DFT results

Compound; Symmetry; Theory; Remark; Maximum zone-center phonon frequency (no LO-TO splitting) [1/cm]
KInBr3; P-3, No. 147; r²SCAN+rVV10; without LO-TO splitting; 243
Y2Ti3O9; Pnma, No. 62; DFT (r2SCAN); "has imaginary modes; without LO-TO splitting"; 833
BaPtS3; P63/mmc; DFT (r2SCAN); "has imaginary modes; without LO-TO splitting"; 366
Mg4(CN2)N2; Pnma, No. 62; DFT (r2SCAN); "has imaginary modes; without LO-TO splitting"; 2119